Calculated properties

compound	symmetry	method	result	experiment
NaTcH8	#38	DFT (r2SCAN)	net spin moment 0.00 Bohr magnetons per atom	-
hexagonal Mg3BN3	-	HSE06, on the structure from r2SCAN	ε_∞ (HSE06) 3.71	-
cubic CsCdCl3	-	DFT (r2SCAN)	ρ_calc 4.02 g/cm³; ΔE vs. competing phases -20 meV/atom; cohesive energy 2.92 eV atom⁻¹	CsCdCl3 (P63/mmc): density = 3.96 g/cm³ (single crystal, measured density)
TiMnCuBe3	#160	DFT (r2SCAN)	calculated band gap 0.00 eV	-